Zr4NiSn [P4/mcc], neutral Sn vacancy, 24-atom cell / r2SCAN-L / density of states within about 0.4 eV of the Fermi level 1.264 states/eV per atom
Hf₃S₂SeTe₃ [P31m], point defect Se_{Te}⁰, supercell of 27 atoms / MS0 / computed gap between filled and empty levels 0.071 eV
Sr2Sc4S5O3 [Amm2] / MACE-MPA-0 (machine-learned potential) (remark: doubtful: the cell and its end members may not have kept one structure) / energy of mixing from SrSc2O4 and SrSc2S4 in the Cmcm structure 113.4 meV/atom
Mg₃Ag₄Al [I4/mmm], point defect Au_{Mg} (14-fold site), dopant: Au, 16.7% / rev-vdW-DF2 / density of states within about 0.4 eV of the Fermi level 0.271 states/eV per atom
rock-salt CdS [Fm-3m], Ge substituting for Cd, 1 in 27 / r2SCAN / lattice constant a 5.451 Å / mean distance from the doped site to its 6 nearest neighbours 2.699 Å / change in volume per atom -0.179 %
InSn [Pmmn] / OFR2 / density of states within about 0.2 eV of the Fermi level 0.475 states/eV per atom / mean Fermi velocity 10.57 10⁵ m/s
SbSeCl [C2/m], two-dimensional crystal, 4-layer / HISS / computed band gap 1.85 eV
In₇FeP₈ [Fmm2], near configuration / r2SCAN+rVV10 (remark: doubtful: the cells may be in different spin or electronic states, so their differences needn't come from the stated change) / interaction energy of the pair (negative for attraction) 1.526 eV
Y4Co4InGa [C2] / HSE06 / density of states within about 0.4 eV of the Fermi level 0.483 states/eV per atom / spin polarisation near the Fermi level -18.41 % / largest spin moment on one atom 1.935 μB
BaLaFeO₄(100) surface [I4mm], 7.5 Å thick film / r2SCAN / largest spin moment on one atom 3.988 μB
MgHg₂Se₃ [Imm2] / SevenNet-l3i5 (machine-learned potential) / energy of formation -0.53 eV per atom
Cs₂V₅O₁₃ [I4mm], point defect Neᵢ⁰, supercell of 40 atoms / HSE06 / computed gap between filled and empty levels 2.208 eV / net spin moment of the cell 2 μB / largest spin moment on one atom 0.707 μB
VCr [Fd-3m], (111) surface, 16.6 Å film / optB86b-vdW (remark: doubtful: it includes the strain energy of another functional's geometry) / surface energy 3.48 J/m²
Ga₂AlP₂As [P3m1], point defect P_{As}⁰ (next to 1 Al and 3 Ga), pure-element reservoirs, 36-atom supercell / WC (remark: doubtful: it includes the strain energy of another functional's geometry) / defect formation energy -0.25 eV
Mg₄Ga₂N(110) surface [I4₁/amd], 6.0 Å thick film / HSE12 / computed band gap 0.00 eV
Nb₂PtSi₂ [P4/mbm] / vdW-DF2 / density of states within about 0.4 eV of the Fermi level 0.567 states/eV per atom
Ta₅VC₃ [P3m1], point defect Vac_{V}⁰, supercell of 36 atoms / HISS / density of states within about 0.4 eV of the Fermi level 0.209 states/eV per atom
Co3Ni2 [R-3m], (10-11) surface, 6.3 Å film / LDA / density of states within about 0.2 eV of the Fermi level 1.386 states/eV per atom / spin polarisation near the Fermi level -75.66 % / largest spin moment on one atom 1.826 μB
Gd₂OS₂(110) surface [P2₁/c], 10.6 Å thick film / r2SCAN / ionization potential 4.94 eV
Mg₂Ni₃In₃ [P6₃/mcm], point defect Ge_{In}, site fraction 1/12 / BLYP / density of states within about 0.4 eV of the Fermi level 0.376 states/eV per atom
Pd₂Cu₄Ag [Cm] / SOGGA / volume 12.9 Å³ per atom
Ru₄NiSi₅ [C2/m] / r2SCAN / density of states within about 0.2 eV of the Fermi level 0.507 states/eV per atom
TaSn₂S₂Se₄ [P3m1], point defect Cl_{S} (next to 3 Ta), site fraction 1/8 / HSE06+D3(BJ) / substitution energy -0.61 eV
LaTaN₂O(010) surface [P2₁/m], 3.9 Å thick film / HSE06 / electron affinity 1.26 eV